First-principles data

With LAK on r2SCAN geometries, we obtain for a Zn atom (neighbours O at 1.91, 1.92 and 1.98 Å; H at 1.75 Å; nearest metal Zn at 3.09 Å; 1.75 Å from the defect) at interstitial H (charge 0; as H on metal; nearest metals Zn at 1.7 Å, Zn at 1.8 Å, Ga at 3.1 Å, Zn at 3.4 Å and Ga at 3.6 Å) in InGaZnO4 in a low-density amorphous state at 5.53 g/cm³ (remark: a learned potential made the glass; the structure isn't a minimum in HSE06; this form is never the stable one in HSE06) a s-like net spin within the atom's PAW radius of -0.005 electrons, a spin-up minus spin-down p occupancy of the atom's PAW sphere of 0.019 electrons and a d contribution to the atomic spin moment inside the PAW sphere of 0.054 electrons.